{"compound": "monoclinic cesium lithium gold sulfide CsLiAu2S2", "space_group": "No. 12", "method": "rev-vdW-DF2", "electron effective mass m* [m_e]": 0.39}
{"compound": "triclinic NaAgP4Bi2Se12", "space_group": "No. 1", "method": "PBE", "remark": "doubtful", "electron effective mass m* [m_e]": 1.01}
{"compound": "alpha-Hg2MoO4", "space_group": "C2/c", "system": "sheet, 2 layers", "method": "rev-vdW-DF2", "electron effective mass m* [m_e]": 0.48}
{"compound": "monoclinic ordered Mg0.5Zn0.5I2", "space_group": "No. 10", "system": "sheet, 1 layer", "method": "r2SCAN+D3(BJ)", "electron effective mass m* [m_e]": 0.39}
{"compound": "monoclinic scandium aluminum indium nitride Sc3AlIn2N6", "space_group": "No. 12", "method": "LDA (VWN)", "electron effective mass m* [m_e]": 0.53}
{"compound": "rhombohedral scandium aluminum gallium oxide Sc2AlGaO6", "space_group": "No. 146", "method": "LAK", "remark": "doubtful", "electron effective mass m* [m_e]": 2.80}
{"compound": "triclinic InGa2Al3As4P2", "space_group": "No. 1", "method": "PBEsol", "electron effective mass m* [m_e]": 0.09}
{"compound": "rhombohedral lanthanum hafnium zirconium oxide La4Hf2ZrO12", "space_group": "No. 148", "method": "PBEsol", "electron effective mass m* [m_e]": 2.22}
{"compound": "tetragonal Na2K2HCl3", "space_group": "No. 139", "method": "RPBE", "electron effective mass m* [m_e]": 1.25}
{"compound": "Mg3Cd3Zn6Se8S4", "space_group": "Cm", "method": "PBEsol", "electron effective mass m* [m_e]": 0.12}
{"compound": "orthorhombic Sc2Pb4NbBiO12", "space_group": "No. 25", "method": "r²SCAN", "electron effective mass m* [m_e]": 0.52}
{"compound": "rhombohedral Ti2N2ClBr", "space_group": "No. 160", "method": "PBE+D3(BJ)", "electron effective mass m* [m_e]": 1.37}
{"compound": "monoclinic MgZn2Al2Si3N8", "space_group": "No. 6", "method": "r²SCAN", "electron effective mass m* [m_e]": 0.36}
{"compound": "orthorhombic ordered AlAs0.75Sb0.25", "space_group": "No. 25", "method": "PBEsol", "electron effective mass m* [m_e]": 0.20}
{"compound": "orthorhombic HfSnSiGeO8", "space_group": "No. 35", "method": "PBE", "electron effective mass m* [m_e]": 0.31}
{"compound": "monoclinic magnesium cadmium oxide Mg4Cd3O7", "space_group": "No. 12", "method": "PBEsol", "electron effective mass m* [m_e]": 0.22}
{"compound": "tetragonal HfSiO4", "space_group": "No. 141", "method": "PBE", "remark": "doubtful", "electron effective mass m* [m_e]": 3.55}
{"compound": "orthorhombic Al3AsP2", "space_group": "No. 36", "method": "r2SCAN+D3(BJ)-ATM", "remark": "doubtful", "electron effective mass m* [m_e]": 0.32}
{"compound": "cubic CsKSiF6", "space_group": "No. 216", "method": "LAK", "electron effective mass m* [m_e]": 0.54}
{"compound": "trigonal Sc6GaB2Al3N12", "space_group": "No. 157", "method": "PBEsol", "electron effective mass m* [m_e]": 0.45}
{"compound": "In3GaSe4", "space_group": "Pm", "system": "sheet, 2 layers", "method": "PBE+D3(BJ)", "electron effective mass m* [m_e]": 0.15}
{"compound": "Sn3PtSe4S4", "space_group": "C2/m", "method": "PBEsol", "remark": "doubtful: the gap is so narrow that the bands may be inverted", "electron effective mass m* [m_e]": 0.53}
{"compound": "tetragonal barium zirconium hafnium oxide Ba2ZrHfO6", "space_group": "No. 123", "method": "r²SCAN", "electron effective mass m* [m_e]": 0.53}
{"compound": "tetragonal gallium tantalum niobium oxide Ga4Ta3NbO16", "space_group": "No. 121", "method": "r²SCAN", "electron effective mass m* [m_e]": 0.60}